Simulation summary

Formula & Symmetry & Case & Functional & Remark & Result & measured \\
\hline
SnSi4C & Imm2 & -3.6% biaxial strain in (001), no Poisson relaxation & PET-OMAD-S (machine-learned potential) & - & energy relative to the unstrained cell 34.18 meV/atom; mean in-plane stress, positive in tension -8.966 GPa & - \\
ScCoF6 & R-3 & at the lattice parameters of TlCoF6 & BEEF-vdW & doubtful: the average over energy may be far from the value at the Fermi level itself, and can even change the other way & density of states within about 0.2 eV of the Fermi level 0.665 states/eV per atom & - \\
TaMo3 & Immm & uniaxial strain ε = -1% along [001] & EAM (force field) & - & volume 16.1 Å³/atom & - \\
NbN (niobium mononitride) & I4_1md & - & WC & - & calculated band gap 0.29 eV & NbN (phase not stated): band gap = 0 eV (a metal, no gap) \\
Ti4AlC2Te & P-6m2 & at the lattice parameters of Ti4AlC2Se & AM05 & - & density of states within about 0.2 eV of the Fermi level 0.293 states/eV per atom & - \\
Pb2Al2O5 & Immm & - & PBEsol & - & volume 20.4 Å³/atom & - \\
Mo3Co2Cu3 & R32 & - & optB88-vdW & - & density of states within about 0.2 eV of the Fermi level 0.993 states/eV per atom & - \\
BaLi2GeSSe3 & P1 & - & evGW0@r²SCAN & - & calculated smallest direct gap 3.304 eV & - \\
HfSn4S8Se2 & C2/m & (001) in-plane biaxial strain of +1.5% & r²SCAN+D3(BJ) & - & lattice constant a 23.27 Å; lattice constant b 3.731 Å; lattice constant c 8.546 Å; density 4.921 g/cm³; mean distance to the nearest neighbour 2.585 Å; shortest distance from Se to its first shell of neighbours 2.676 Å & - \\
HgZnTe2 & P6_3mc & - & PBEsol & - & shear modulus (Hill average) 16.90 GPa; Young's modulus (Hill average) 45.01 GPa; elastic constant C11 66.59 GPa; elastic constant C12 35.61 GPa; elastic constant C13 29.05 GPa; elastic constant C33 80.40 GPa & - \\
Hf2PtSe3Te3 & Cm & - & HSE06+D3 & - & volume 26.6 Å³/atom & - \\
CoPd & R-3m & at 9 GPa & PBEsol+DMFT & - & largest lasting moment of a d shell in the paramagnet 1.843 μB; largest instantaneous moment of a d shell 1.949 μB & - \\
Mg4N2Se & Cmcm & - & PET-OMat-S (machine-learned potential) & - & shear modulus (Hill average) 51.51 GPa; Young's modulus (Hill average) 129.3 GPa; Poisson's ratio (Hill average) 0.255; longitudinal speed of sound in a polycrystal 6.801 km/s; transverse speed of sound in a polycrystal 3.901 km/s; elastic Debye temperature 531.4 K & - \\
InNiSb & F-43m & - & LDA & - & formation energy -0.11 eV/atom & - \\
CSe2 & R-3c & at 1 GPa & HSE06+D3 & - & lattice constant a 12.27 Å; lattice constant c 15.77 Å; density 3.297 g/cm³; mean distance to the nearest neighbour 1.685 Å; shortest distance from C to another atom 1.683 Å & - \\
CaCoSb2 & P4/nmm & - & BLYP & - & density of states within about 0.2 eV of the Fermi level 0.514 states/eV per atom; spin polarisation near the Fermi level 11.20 %; largest spin moment on one atom 0.569 μB & - \\